DFT results

With G0W0 from r2SCAN (with r2SCAN's spin-orbit coupling added), we obtain for rhombohedral ZnGaPS (space group #160) a calculated least direct gap by G0W0 with spin-orbit coupling of 3.01 eV and a calculated excess of the least direct gap over the band gap by G0W0 with spin-orbit coupling of 0.02 eV.
With G0W0 from r2SCAN (with r2SCAN's spin-orbit coupling added), we obtain for orthorhombic KGe₂N₃ (space group #36) a calculated least direct gap by G0W0 with spin-orbit coupling of 3.58 eV and a calculated excess of the least direct gap over the band gap by G0W0 with spin-orbit coupling of 0.00 eV.
Calculations on monoclinic LaBi₃S₆ (space group #11) with G0W0 from r2SCAN (with r2SCAN's spin-orbit coupling added) yield a calculated least direct gap by G0W0 with spin-orbit coupling of 1.56 eV and a calculated excess of the least direct gap over the band gap by G0W0 with spin-orbit coupling of 0.14 eV.
With G0W0 from r2SCAN (with r2SCAN's spin-orbit coupling added), we obtain for rhombohedral MgZrN₂ (space group #166) a calculated least direct gap by G0W0 with spin-orbit coupling of 3.19 eV and a calculated excess of the least direct gap over the band gap by G0W0 with spin-orbit coupling of 1.06 eV.
Calculations on rhombohedral BiAlO₃ (space group #161) with G0W0 from r2SCAN (with r2SCAN's spin-orbit coupling added) yield a calculated least direct gap by G0W0 with spin-orbit coupling of 4.02 eV and a calculated excess of the least direct gap over the band gap by G0W0 with spin-orbit coupling of 0.06 eV.
With G0W0 from r2SCAN, we obtain for diopside (CaMgSi2O6) (space group C2/c) a calculated least direct gap by G0W0 with spin-orbit coupling of 8.52 eV and a calculated excess of the least direct gap over the band gap by G0W0 with spin-orbit coupling of 0.00 eV.
With G0W0 from r2SCAN (with r2SCAN's spin-orbit coupling added), we obtain for monoclinic SiSeS (space group #14) a calculated least direct gap by G0W0 with spin-orbit coupling of 4.50 eV and a calculated excess of the least direct gap over the band gap by G0W0 with spin-orbit coupling of 0.05 eV.
Calculations on orthorhombic LiGe₃P₃ (space group #26) with G0W0 from r2SCAN (with r2SCAN's spin-orbit coupling added) yield a calculated least direct gap by G0W0 with spin-orbit coupling of 2.02 eV and a calculated excess of the least direct gap over the band gap by G0W0 with spin-orbit coupling of 0.35 eV.